Simulation summary

Within r2SCAN, Sc3MgPt2 (P4/mmm) is found to have a plasma frequency of 4.76 eV, a rms Fermi velocity of 5.35 ×10⁵ m/s, a resistivity times mean free path of 12.4 ×10⁻¹⁶ Ω m², a lowest plasma frequency of 3.12 eV, a highest plasma frequency of 5.40 eV and a resistivity times mean free path along best axis of 9.86 ×10⁻¹⁶ Ω m².
rhombohedral Bi$_{10}$Se$_{3}$ (R$\bar{3}$m) was studied in r2SCAN+rVV10, where its plasma frequency equals 1.20 eV, its rms Fermi velocity equals 5.21 ×10⁵ m/s, its resistivity times mean free path equals 194 ×10⁻¹⁶ Ω m², its lowest plasma frequency equals 1.02 eV, its highest plasma frequency equals 1.28 eV and its resistivity times mean free path along best axis equals 176 ×10⁻¹⁶ Ω m².
rhombohedral Sr$_{2}$Mg$_{16}$In (R3m) was studied in r2SCAN, where its plasma frequency equals 3.38 eV, its rms Fermi velocity equals 5.30 ×10⁵ m/s, its resistivity times mean free path equals 24.4 ×10⁻¹⁶ Ω m², its lowest plasma frequency equals 3.30 eV, its highest plasma frequency equals 3.54 eV and its resistivity times mean free path along best axis equals 21.7 ×10⁻¹⁶ Ω m².
cubic RhIrZnSi (F$\bar{4}$3m) was studied in r2SCAN, where its plasma frequency equals 5.19 eV, its rms Fermi velocity equals 5.62 ×10⁵ m/s and its resistivity times mean free path equals 14.2 ×10⁻¹⁶ Ω m².
tetragonal CaRh$_{4}$P$_{3}$ (P4/mmm) was studied in r2SCAN, where its plasma frequency equals 3.45 eV, its rms Fermi velocity equals 4.32 ×10⁵ m/s, its resistivity times mean free path equals 20.9 ×10⁻¹⁶ Ω m², its lowest plasma frequency equals 3.40 eV, its highest plasma frequency equals 3.54 eV and its resistivity times mean free path along best axis equals 19.2 ×10⁻¹⁶ Ω m².
Within r2SCAN, Mn2Fe2Ru (C2/m) is found to have a plasma frequency of 2.29 eV, a rms Fermi velocity of 2.01 ×10⁵ m/s, a resistivity times mean free path of 22.8 ×10⁻¹⁶ Ω m², a lowest plasma frequency of 1.87 eV, a highest plasma frequency of 2.54 eV and a resistivity times mean free path along best axis of 17.9 ×10⁻¹⁶ Ω m².
Within r2SCAN+rVV10, Ba6GaBr5 (C2/m) is found to have a plasma frequency of 2.64 eV, a rms Fermi velocity of 4.98 ×10⁵ m/s, a resistivity times mean free path of 35.8 ×10⁻¹⁶ Ω m², a lowest plasma frequency of 2.59 eV, a highest plasma frequency of 2.74 eV and a resistivity times mean free path along best axis of 33.6 ×10⁻¹⁶ Ω m².
cubic BaMg$_{3}$Pt (Pm$\bar{3}$m) was studied in r2SCAN, where its plasma frequency equals 3.32 eV, its rms Fermi velocity equals 5.05 ×10⁵ m/s, its resistivity times mean free path equals 25.7 ×10⁻¹⁶ Ω m² and its spin polarisation of current equals 16 %.